1. pristine Au(111), ordered monolayer of the thiol C12H26S (R-SH → RS* + ½ H2, R = dodecyl), 1-molecule cell, 4.58 molecules/nm²: BEEF-vdW on rev-vdW-DF2 geometries (remark: this kind of calculation missed its lab check; without the metal adatoms that real thiolates bind; such changes were mostly too negative; without the herringbone reconstruction) ΔΦ -1.20 eV
2. Al3Ta film grown by thermal ALD from successive TaI5, Al(CH3)2Cl and H2 exposures, in that order, on Al-terminated Al3Ta(110), doses: 10 Pa for 2 s then 100 Pa for 10 s then 100 Pa for 10 s, with 5 s purges: a mean-field microkinetic model on optB88-vdW//rev-vdW-DF2 (worse than guessing on published processes) (remark: this model missed its lab check; growth from the precursor alone may be false; saturation is unsure, as dense layers rebuild the surface; self-limited growth, off the film's composition, with solid C favoured) net Al loading per cycle at T = 300 °C 0.29 atoms/nm², net Ta loading per cycle at T = 300 °C 0.53 atoms/nm²
3. 180° ferroelectric domain wall on (100) in tetragonal PbTiO3, held at its room-temperature lattice: HSE06 on r2SCAN+rVV10 geometries (remark: not checked against measurements) computed electronic band gap (of a single domain, on the supercell's k-mesh) 2.91 eV, computed electronic band gap (with the walls, on the supercell's k-mesh) 2.97 eV, valence band maximum relative to that of a single domain -0.05 eV, change in conduction band minimum from the single-domain value 0.01 eV
4. SiO2(101) (α-cristobalite, 4.9 single silanols/nm²), band of the Hf-N stretch of NH2 bonded to Hf and N (mixed with the skeletal bend at NH bonded to Hf and N; one mode per cell) at the reacting site after the step O-HfCl3* + N2H4 → O-HfCl2(NHNH2)* + HCl (earlier: HfCl4 binds at O-H and loses Cl as HCl), in-plane cell area of 1.6 nm²: PBEsol (remark: not checked against measurements; the product may have lower forms; less sure, as it couples to atoms that were held; rough, from few k-points) IR intensity per cell summed over both in-plane directions 94 km/mol
5. reaction Ti(N(CH3)2)CpN* → TiCpN* + N(CH3)2* on N/Ti-terminated TiN(100): rev-vdW-DF2 Ti-N separation at the saddle point for the dissociating bond 3.19 angstrom, magnitude of the imaginary frequency at the transition state in the rigid-slab approximation 84 cm^-1, net charge on the adsorbate at the saddle point (Bader partitioning) -0.76 e, change in forward activation energy on including zero-point energy -0.06 eV
6. first-order saddle point along the gas-phase oxidative-addition pathway from Pt(CH3)2 + N2H4 to Pt(CH3)2(NH2)2, reaction step 2 of 2 on the singlet potential energy surface: ωB97X-D3(BJ) (remark: spin-contaminated) N···N separation for the bond broken by the reaction 2.00 angstrom, bond order (Mayer) of the cleaving N–N bond 0.54, internuclear distance R(Pt–N) for the shorter bond formed on going from reactants to products 1.96 angstrom, platinum–nitrogen Mayer bond order for the shorter bond formed during the reaction 0.82, platinum–nitrogen distance of the longer bond formed during the reaction 2.22 angstrom, platinum–nitrogen Mayer bond order for the longer bond formed during the reaction 0.44
7. Pt [Fm-3m], interstitial C, most stable site, C next to 4 Pt: r²SCAN (remark: run without spin, though r2SCAN would give the crystal moments) nearest C–Pt separation 1.91 angstrom, separation of the carbon atom from the closest ideal C-neighboring platinum lattice site 1.71 angstrom
8. gaseous GeCl2(NH3), name: amminedichlorogermanium: binary-encounter-Bethe (BEB) theory on Hartree-Fock orbitals with an ωB97M-V threshold (remark: not checked against measurements) total ionization cross section at an incident electron energy of 10 eV 0.152 Å², total ionization cross section at an incident electron energy of 12 eV 0.669 Å², total ionization cross section at an incident electron energy of 15 eV 2.55 Å², total ionization cross section at an incident electron energy of 20 eV 5.57 Å², total ionization cross section at an incident electron energy of 30 eV 9.59 Å², total ionization cross section at an incident electron energy of 50 eV 12.6 Å²
9. bare Ru(0001), reaction NiCp2 → Ni(C5H5)* + C5H5* (NiCp2 = bis(cyclopentadienyl)nickel), 1.01 nm² cell, gas at 10 Pa: transition-state theory on optB88-vdW//r2SCAN+rVV10 (remark: r2SCAN+rVV10 missed its lab check on sticking probabilities; a higher saddle may lie on the way; crowded by its periodic images; the adsorbed molecule has a nearly broken bond; the product can fall back, so it assumes a further step that takes 1 s; with estimated vibrations) log10(net TOF / s⁻¹) at 150 °C, without competing reactions 4.1, log10(net TOF / s⁻¹) at 250 °C, without competing reactions 3.4, log10(net TOF / s⁻¹) at 350 °C, without competing reactions 2.7, log10(net TOF / s⁻¹) at 450 °C, without competing reactions 2.2
10. amorphous In-Zn oxide (In:Zn = 1:2), Zn atom (bonded to 4 O at 1.96 to 1.99 Å) (the higher in coupling of 2 such), defect-free, quenched sample 1: LAK on r2SCAN geometries (remark: such values missed their lab check; a learned potential made the glass) ⁶⁷Zn quadrupole coupling constant (C_Q) 18.5 MHz
11. gas-phase dissociative electron attachment e⁻ + Pd(PMe3) → Pd⁻ + PMe3: B2GP-PLYP-D3(BJ)//ωB97X-D3(BJ) (remark: not checked against measurements) thermochemical reaction threshold ΔE(0 K) 1.78 eV
12. wurtzite ZnO [P6_3mc, no. 186], Cu(i), most stable configuration on the diffusion path: PBEsol (remark: a rival form or path lies close; not checked against measurements) V_rel (q = +1, E_F = VBM) 16.2 Å^3, ΔV_rel (q = +1, E_F = E_C) 17.8 Å^3
13. removal of one nitrogen atom from an isolated HCN molecule to leave CH, parent molecule: hydrogen cyanide: ωB97M-V//ωB97X-D3(BJ) (remark: not checked against measurements) BDE at 0 K 9.65 eV
14. ZrPd2 [I4/mmm], r2SCAN structure: PBEsol (remark: the lattice has imaginary phonons at 295 K in one or more functionals) areal ballistic conductance for transport normal to the (001) plane 0.450 ×10¹⁵ S/m², areal ballistic conductance for transport normal to the (100) plane 0.713 ×10¹⁵ S/m², areal ballistic conductance for transport normal to the (110) plane 0.707 ×10¹⁵ S/m², areal ballistic conductance for transport normal to the (101) plane 0.677 ×10¹⁵ S/m², areal ballistic conductance for transport normal to the (111) plane 0.691 ×10¹⁵ S/m²
15. perovskite (SrTiO3)_4 containing 1 substitutional Ba at Sr positions, (001) film clamped to the lattice of SrMoO3, space group Pmm2: r2SCAN+rVV10 (remark: not checked against measurements; for one orientation of the dopants) proportion of the valence band edge derived from oxygen states 0.99, Ti contribution to the conduction band minimum 0.93, O contribution to the conduction band minimum 0.05
16. the gas-phase ligand exchange Nb(CH3)3Cl2 + AlH3 → NbH(CH3)3Cl + AlH2Cl: collision-limit rate theory on r2SCAN-D4//ωB97X-D3(BJ) (remark: not checked against measurements; no saddle was found, and the real rate may be far lower) common logarithm of an upper bound on the second-order rate coefficient in cm³ molecule⁻¹ s⁻¹ at 100 °C in the infinite-pressure limit -9.6, common logarithm of an upper bound on the second-order rate coefficient in cm³ molecule⁻¹ s⁻¹ at 200 °C in the infinite-pressure limit -9.4, common logarithm of an upper bound on the second-order rate coefficient in cm³ molecule⁻¹ s⁻¹ at 300 °C in the infinite-pressure limit -9.3, common logarithm of an upper bound on the second-order rate coefficient in cm³ molecule⁻¹ s⁻¹ at 400 °C in the infinite-pressure limit -9.3